DFT results

We ran r2SCAN on the calcium yttrium scandium sulfide Ca3Y3ScS8 [No. 166] and found that its reflectance at a wavelength of 450 nm is 13 %, its reflectance at a wavelength of 550 nm is 10 %, its reflectance at a wavelength of 633 nm is 6 % and its reflectance at a wavelength of 650 nm is 6 %.
We ran r2SCAN on Mg2Rh3In2 intermetallic [No. 166] and found that its reflectance at a wavelength of 450 nm is 42 %, its reflectance at a wavelength of 550 nm is 58 %, its reflectance at a wavelength of 633 nm is 63 % and its reflectance at a wavelength of 650 nm is 63 %.
We ran r2SCAN+U on the barium yttrium manganese oxide BaYMn2O5 [No. 123] and found that its reflectance at a wavelength of 450 nm is 13 %, its reflectance at a wavelength of 550 nm is 10 %, its reflectance at a wavelength of 633 nm is 7 % and its reflectance at a wavelength of 650 nm is 7 %.
When the calcium aluminum silicide CaAlSi [No. 109] is calculated with r2SCAN, the reflectance at a wavelength of 450 nm is 40 %, the reflectance at a wavelength of 550 nm is 39 %, the reflectance at a wavelength of 633 nm is 43 % and the reflectance at a wavelength of 650 nm is 43 %.
We ran r2SCAN on LaY2Al intermetallic [No. 123] and found that its reflectance at a wavelength of 450 nm is 61 %, its reflectance at a wavelength of 550 nm is 54 %, its reflectance at a wavelength of 633 nm is 55 % and its reflectance at a wavelength of 650 nm is 56 %.
We ran r2SCAN on Ti2Cu2GeSiAs2 [No. 115] and found that its reflectance at a wavelength of 450 nm is 50 %, its reflectance at a wavelength of 550 nm is 49 %, its reflectance at a wavelength of 633 nm is 48 % and its reflectance at a wavelength of 650 nm is 49 %.
We ran r2SCAN on Sc2Fe3Pt [P63/mmc] and found that its reflectance at a wavelength of 450 nm is 48 %, its reflectance at a wavelength of 550 nm is 51 %, its reflectance at a wavelength of 633 nm is 60 % and its reflectance at a wavelength of 650 nm is 61 %.
We ran r2SCAN on the barium bismuth zinc oxide Ba2BiZnO5 [No. 36] and found that its reflectance at a wavelength of 450 nm is 15 %, its reflectance at a wavelength of 550 nm is 15 %, its reflectance at a wavelength of 633 nm is 14 % and its reflectance at a wavelength of 650 nm is 15 %.
When SrZr2Pt2 intermetallic [No. 139] is calculated with r2SCAN, the reflectance at a wavelength of 450 nm is 44 %, the reflectance at a wavelength of 550 nm is 43 %, the reflectance at a wavelength of 633 nm is 41 % and the reflectance at a wavelength of 650 nm is 40 %.
When CuInSn2 [R3m] is calculated with r2SCAN, the reflectance at a wavelength of 450 nm is 76 %, the reflectance at a wavelength of 550 nm is 73 %, the reflectance at a wavelength of 633 nm is 77 % and the reflectance at a wavelength of 650 nm is 78 %.
We ran r2SCAN on the calcium palladium arsenide Ca3Pd2As4 [No. 12] and found that its reflectance at a wavelength of 450 nm is 42 %, its reflectance at a wavelength of 550 nm is 41 %, its reflectance at a wavelength of 633 nm is 44 % and its reflectance at a wavelength of 650 nm is 43 %.
When LaPdBi [P63/mmc] is calculated with r2SCAN+rVV10, the reflectance at a wavelength of 450 nm is 42 %, the reflectance at a wavelength of 550 nm is 45 %, the reflectance at a wavelength of 633 nm is 51 % and the reflectance at a wavelength of 650 nm is 51 %.
We ran r2SCAN on perovskite-type YRh3B [Pm-3m] and found that its reflectance at a wavelength of 450 nm is 63 %, its reflectance at a wavelength of 550 nm is 54 %, its reflectance at a wavelength of 633 nm is 55 % and its reflectance at a wavelength of 650 nm is 55 %.
We ran r2SCAN on NbAl2 intermetallic [No. 63] and found that its reflectance at a wavelength of 450 nm is 47 %, its reflectance at a wavelength of 550 nm is 51 %, its reflectance at a wavelength of 633 nm is 51 % and its reflectance at a wavelength of 650 nm is 51 %.
When Ti2Pd3Au2 [C2/m] is calculated with r2SCAN, the reflectance at a wavelength of 450 nm is 51 %, the reflectance at a wavelength of 550 nm is 53 %, the reflectance at a wavelength of 633 nm is 53 % and the reflectance at a wavelength of 650 nm is 53 %.
We ran r2SCAN on the niobium zinc boride Nb4ZnB [No. 124] and found that its reflectance at a wavelength of 450 nm is 55 %, its reflectance at a wavelength of 550 nm is 58 %, its reflectance at a wavelength of 633 nm is 59 % and its reflectance at a wavelength of 650 nm is 59 %.
We ran r2SCAN on YCrC2 [P63/mmc] and found that its reflectance at a wavelength of 450 nm is 42 %, its reflectance at a wavelength of 550 nm is 43 %, its reflectance at a wavelength of 633 nm is 44 % and its reflectance at a wavelength of 650 nm is 45 %.
When Ca2Ni3PdSn4 intermetallic [No. 115] is calculated with r2SCAN, the reflectance at a wavelength of 450 nm is 42 %, the reflectance at a wavelength of 550 nm is 53 %, the reflectance at a wavelength of 633 nm is 61 % and the reflectance at a wavelength of 650 nm is 63 %.
We ran r2SCAN on the titanium vanadium nitride Ti3VN [No. 221] and found that its reflectance at a wavelength of 450 nm is 52 %, its reflectance at a wavelength of 550 nm is 51 %, its reflectance at a wavelength of 633 nm is 49 % and its reflectance at a wavelength of 650 nm is 49 %.
We ran r2SCAN on CaCoGa2 intermetallic [No. 166] and found that its reflectance at a wavelength of 450 nm is 51 %, its reflectance at a wavelength of 550 nm is 59 %, its reflectance at a wavelength of 633 nm is 63 % and its reflectance at a wavelength of 650 nm is 63 %.
When Sc2Mg3Ru intermetallic [No. 123] is calculated with r2SCAN, the reflectance at a wavelength of 450 nm is 58 %, the reflectance at a wavelength of 550 nm is 65 %, the reflectance at a wavelength of 633 nm is 68 % and the reflectance at a wavelength of 650 nm is 69 %.
We ran r2SCAN on CaInGa6 intermetallic [No. 25] and found that its reflectance at a wavelength of 450 nm is 74 %, its reflectance at a wavelength of 550 nm is 76 %, its reflectance at a wavelength of 633 nm is 75 % and its reflectance at a wavelength of 650 nm is 75 %.
When the calcium zinc silicide CaZn11Si [No. 12] is calculated with r2SCAN, the reflectance at a wavelength of 450 nm is 75 %, the reflectance at a wavelength of 550 nm is 75 %, the reflectance at a wavelength of 633 nm is 74 % and the reflectance at a wavelength of 650 nm is 73 %.
We ran r2SCAN on Y3CuAl3Sn2 intermetallic [No. 189] and found that its reflectance at a wavelength of 450 nm is 52 %, its reflectance at a wavelength of 550 nm is 53 %, its reflectance at a wavelength of 633 nm is 56 % and its reflectance at a wavelength of 650 nm is 56 %.
We ran r2SCAN on TaRu7 intermetallic [No. 187] and found that its reflectance at a wavelength of 450 nm is 67 %, its reflectance at a wavelength of 550 nm is 70 %, its reflectance at a wavelength of 633 nm is 70 % and its reflectance at a wavelength of 650 nm is 70 %.
When the barium magnesium gallium germanide Ba2MgGa4Ge3 [No. 115] is calculated with r2SCAN, the reflectance at a wavelength of 450 nm is 59 %, the reflectance at a wavelength of 550 nm is 56 %, the reflectance at a wavelength of 633 nm is 57 % and the reflectance at a wavelength of 650 nm is 58 %.
We ran r2SCAN on ZrPd2Bi intermetallic [No. 123] and found that its reflectance at a wavelength of 450 nm is 50 %, its reflectance at a wavelength of 550 nm is 48 %, its reflectance at a wavelength of 633 nm is 51 % and its reflectance at a wavelength of 650 nm is 53 %.
We ran r2SCAN on 2H-calcium digermanide and found that its reflectance at a wavelength of 450 nm is 50 %, its reflectance at a wavelength of 550 nm is 46 %, its reflectance at a wavelength of 633 nm is 45 % and its reflectance at a wavelength of 650 nm is 44 %.
We ran r2SCAN on the scandium rhodium boride ScRh3B4 [No. 176] and found that its reflectance at a wavelength of 450 nm is 51 %, its reflectance at a wavelength of 550 nm is 53 %, its reflectance at a wavelength of 633 nm is 57 % and its reflectance at a wavelength of 650 nm is 58 %.
We ran r2SCAN on the tantalum rhodium silicide Ta2RhSi2 [No. 12] and found that its reflectance at a wavelength of 450 nm is 48 %, its reflectance at a wavelength of 550 nm is 52 %, its reflectance at a wavelength of 633 nm is 53 % and its reflectance at a wavelength of 650 nm is 53 %.
When Pd5AuBi2 intermetallic [No. 51] is calculated with r2SCAN, the reflectance at a wavelength of 450 nm is 55 %, the reflectance at a wavelength of 550 nm is 52 %, the reflectance at a wavelength of 633 nm is 55 % and the reflectance at a wavelength of 650 nm is 55 %.
We ran r2SCAN on SrCu3Ga2 intermetallic [No. 191] and found that its reflectance at a wavelength of 450 nm is 56 %, its reflectance at a wavelength of 550 nm is 56 %, its reflectance at a wavelength of 633 nm is 64 % and its reflectance at a wavelength of 650 nm is 64 %.